DFT results

Compound & Symmetry & System & Functional & Remark & Result \\
\hline
Pt monomer at an A step, the kind with square microfacets, on Pt(111) & - & - & transition-state theory on r2SCAN+rVV10 with PBEsol's prefactor & this method missed its lab check on barriers; the slab's magnetism may be an artefact & jump rate per path over the step edge to the lower terrace at 25 °C 7700 s⁻¹; jump rate per path over the step edge to the lower terrace at 100 °C 370000 s⁻¹; jump rate per path over the step edge to the lower terrace at 250 °C 3e+07 s⁻¹; jump rate per path over the step edge to the lower terrace at 400 °C 3.5e+08 s⁻¹ \\
bare Si(100), with buckled dimers (p(2×2)) & - & one impact of a neutral 35 eV Ar atom, incident along the normal, on a line that passes 1.79 Å from Si at the top and 0.84 Å from Si 1.4 Å below the top, slab at 0 K, depths below the host's highest atom, negative above it & r2SCAN molecular dynamics & one trajectory, not a mean & net potential-energy increase ΔE$_p$ after 1 fs 0.01 eV; net potential-energy increase ΔE$_p$ after 6 fs 0.12 eV; net potential-energy increase ΔE$_p$ after 11 fs 0.60 eV; net potential-energy increase ΔE$_p$ after 16.1 fs 1.95 eV; net potential-energy increase ΔE$_p$ after 21.3 fs 4.73 eV; net potential-energy increase ΔE$_p$ after 26.9 fs 8.60 eV \\
the first intermediate in the aqueous cleavage of the Si-N bond of Si(NH2)3-N(SiH3)2 (a cluster model of silicon nitride) by HF with H3PO4 & - & 3 further explicit waters, etchant at 1 mol/L, its parts already together, associative path; at this point: adduct & ωB97M-V/SMD//B3LYP-D4 & - & WBI(Si–N_leaving) 0.73; IAO-derived charge of the silicon center 1.76 e; IAO atomic charge on the departing N atom -1.32 e; Wiberg bond index of the newly formed Si–F bond 0.46 \\
LaF3(0001) & - & ligand transfer F* + Hacac → acac* + HF, which hands acac to a top La atom (originally bonded to 9 F), 1.33 nm² cell & r2SCAN+rVV10 & other bonds change too & oxygen-lanthanum distance in the transition-state geometry, for the bond that forms 2.38 Å; hydrogen-fluorine distance in the transition-state geometry, for the bond that forms 0.97 Å; H-O separation at the saddle point (bond broken in the reaction) 1.93 Å; F-La separation at the saddle point (bond broken in the reaction) 3.78 Å; lower bound on the magnitude of the transition-state imaginary frequency 499 cm^-1 \\
cubic scandium trialuminide (Al$_3$Sc) & Pm$\bar{3}$m & Ge_Sc at the (111) CTB, twin and matrix are mirror images & r2SCAN (VASP) & - & defect relaxation volume away from the fault, in the bulk-like region 1.6 Å³ \\
a-Si$_3$N$_4$ with an areal density of 4.3 per nm² for NH$_2$ and 4.3 per nm² for NH & - & reaction [C5H7O2]* + Ru(PhEt)(Et-chd) → [C5H7O2]Ru(PhEt)* + Et-chd (Ru(PhEt)(Et-chd) = (1-ethyl-1,4-cyclohexadiene)(ethylbenzene)ruthenium) at a full inhibitor layer of acetylacetone (enol) (bound by Hacac + NH2* → C5H7O2* + NH3; 3.4 per nm²), A = 1.16 nm², P = 10 Pa & transition-state theory on HSE06-D3(BJ)//r2SCAN+rVV10 & not checked against measurements; from a constrained structure, not a true saddle; its edge-sharing tetrahedra may be unusually reactive; one patch of a glass that a learned potential made; the products lie above the transition state; the slab has a lower form; with estimated vibrations & decadic logarithm of the reaction probability per incident molecule at 250 °C -25.1 \\
surface step NH$_3$* + F* ⟶ NH$_2$* + HF* on C54-type TiSi$_2$(111) terminated by Si & - & - & r2SCAN+rVV10//rev-vdW-DF2 & the same calculation in rev-vdW-DF2 missed its lab check & activation barrier with respect to the separately adsorbed reactants 1.10 eV \\
Σ7 (321)[-111] symmetric tilt grain boundary in bcc Fe & - & - & GGA-PBEsol & the same calculation in r2SCAN missed its lab check; the boundary has opposed moments & GBE (grain boundary energy) 1.723 J/m^2 \\
gaseous RuOCl4 & - & name: tetrachlorooxoruthenium & binary-encounter-Bethe (BEB) theory on Hartree-Fock orbitals with an ωB97M-V threshold & not checked against measurements; Hartree-Fock's electronic state may differ from DFT's & k$_{iz}$ (Maxwellian, T$_e$ = 2 eV) 2e-16 m³/s; k$_{iz}$ (Maxwellian, T$_e$ = 3 eV) 2.2e-15 m³/s; k$_{iz}$ (Maxwellian, T$_e$ = 5 eV) 1.7e-14 m³/s; k$_{iz}$ (Maxwellian, T$_e$ = 10 eV) 1e-13 m³/s \\
hexagonal Ta$_2$AlC & P6$_3$/mmc & V_Al–H complex, H coordinated by 3 Ta & r2SCAN meta-GGA & - & energy quantum of the softest of the three localised hydrogen vibrations with the host held fixed 130 meV; H LVM energy (middle of 3 modes, fixed host) 145 meV; energy of the highest of the three local vibrational modes of H in a frozen host lattice 145 meV \\
TiN(111), with a full layer of O in the places of the next N, and H on one O in three & - & reaction O-H* + MoOCl4 → O-MoOCl3* + HCl, 0.93 nm² cell & RPBE//r2SCAN+rVV10 & not checked against measurements & final-state energy with products adsorbed, relative to reactants at infinite separation -0.11 eV; reaction energy from the separated reactants to the separated products -0.09 eV; desorption energy of the gaseous by-product 0.02 eV \\
a-In-Zn-O (cation ratio In:Zn = 1:1) & - & O atom (bonded to 1 In and 3 Zn; 3.68 Å from the defect) at interstitial H (charge +1; as a hydroxyl; nearest metals In at 2.3 Å, Zn at 2.5 Å, In at 2.6 Å, In at 2.6 Å and In at 2.9 Å) & HSE06 on r2SCAN geometries & such values missed their lab check; a learned potential made the glass & oxygen-17 quadrupolar coupling C_Q 1.61 MHz \\
monoclinic zirconium oxide & - & C–Mg defect pair ($\mathrm{C_{O}}$–$\mathrm{Mg_{Zr}}$), charge +2, at a 3-fold site of O, C1 symmetry, local vibrational mode: the 3rd highest of 3 & r2SCAN meta-GGA & its lab check passed, but had no case like this; may lie within the host's longitudinal optical band & ν$_{harm}$ 827 cm^-1; harmonic frequency with ¹³C substituted for ¹²C at the defect C atom 820 cm^-1 \\
the gas-phase dissociation ICl2 → ICl + Cl & - & - & B2GP-PLYP-D3(BJ)//ωB97X-D3(BJ) & not checked against measurements & bond dissociation energy D_0 0.85 eV \\
solid Ga(C7H13N2)(Me)2 (C7H13N2 has SMILES CN=C(C)C=C(C)[N-]C) & - & molecular crystal, space group Pmmn, 2 formula units per primitive cell, hypothetical packing copied from the Al analogue & rev-vdW-DF2 & this method missed its lab check on differences between like compounds & ΔE$_{ZPE}$ (gas minus crystal) -4.2 kJ/mol \\
tetragonal copper dialuminide (CuAl$_2$) & I4/mcm & H in an interstitial position & LAK + defect scattering theory & not checked against measurements & orientationally averaged specific residual resistivity (dilute limit) 2.37 μΩ cm per at.% \\
hexagonal carborundum (SiC) & P6$_3$mc & O_Si at a single Shockley stacking fault (1SSF) of type (4,2) on (0001), 6H polytype, Zhdanov notation read towards the Si face, charge state 0 & HSE06 on r2SCAN geometries & not checked against measurements & segregation energy at the site closest to the fault plane (negative = bound) 0.026 eV; E$_{seg}$ at the most stable site near the fault, negative for binding -0.002 eV \\
the aqueous reaction H2O + SiBr(SiH3)3 → HBr + Si(OH)(SiH3)3 & - & undissociated molecules at 1 mol/L in pure water, no explicit solvent & LC-ωPBE-D3(BJ)/SMD//B3LYP-D4 & checked against only a few measurements & G(products) − G(reactants) at 25 °C 29.1 kJ/mol \\
borophosphosilicate glass with three B and two P to 14 Si (modelled as Si28B6P4O75) & - & one CH4 molecule, at one cell's lowest site, centred 2.97 Å from the nearest atom of the undisturbed glass, closest contact H to O 2.52 Å, at rest & r2SCAN+rVV10 & the glass is a bond-switching model & harmonic wavenumber ν̃ of the highest-frequency guest mode in a rigid glass matrix 3160 cm^-1; rigid-host harmonic frequency ω of guest mode 2 (in descending order of frequency) 3150 cm^-1; 3rd highest harmonic frequency from the guest-only partial Hessian 3120 cm^-1; rigid-host harmonic frequency ω of guest mode 4 (in descending order of frequency) 3010 cm^-1; rigid-host harmonic frequency ω of guest mode 5 (in descending order of frequency) 1550 cm^-1; rigid-host harmonic frequency ω of guest mode 6 (in descending order of frequency) 1540 cm^-1 \\
cubic nickel monoaluminide (NiAl) & Pm$\bar{3}$m & Fe incorporated on the Al sublattice, rich limits from the elemental reference phases or the onset of spontaneous vacancy formation, neglecting secondary compound phases & optB86b-vdW on r2SCAN geometries & not checked against measurements & solution energy of Fe under Ni-rich conditions, relative to bulk Fe 0.18 eV; solution energy of Fe under Al-rich conditions, relative to bulk Fe 1.24 eV \\
tetragonal perovskite lead titanium oxide & - & Sn incorporated on the Pb sublattice & G0W0@r2SCAN + r2SCAN relaxation energies & the host's gap is unsure; not converged with the cell's size; not checked against measurements & (2+/0) level relative to the valence band maximum 1.18 eV \\
calcium- and zirconium-codoped wurtzite Al$_{0.75}$Sc$_{0.25}$N, with 4.17% and 4.17% of cation sites occupied, respectively & - & fully relaxed, single Al$_{32}$Sc$_{12}$Zr$_2$Ca$_2$N$_{48}$ SQS, single domain & HSE06 hybrid DFT & not checked against measurements & piezoelectric stress coefficient e$_{33}$ 2.32 C/m²; piezoelectric stress coefficient e$_{31}$ -0.70 C/m²; piezoelectric stress coefficient e$_{15}$ -0.30 C/m²; effective piezoelectric stress coefficient e$_{31}$,f of a clamped film -2.04 C/m² \\
the gas-phase dissociative ionization e⁻ + HCOOH → O2CH⁺ (rearranged) + H + 2 e⁻ & - & parent molecule: formic acid & B2GP-PLYP-D3(BJ)//ωB97X-D3(BJ) & this method's mean absolute error is over its lab check's limit & thermochemical threshold at 0 K 12.14 eV \\
a-In–Ga–Zn–O with cation ratio In:Ga:Zn = 5:1:3 & - & O atom (bonded to 2 In and 2 Zn at 1.90 to 2.19 Å), pristine, quenched model 1 & HSE06 on r2SCAN geometries & such values missed their lab check; a learned potential made the glass & oxygen-17 quadrupolar coupling C_Q 1.48 MHz \\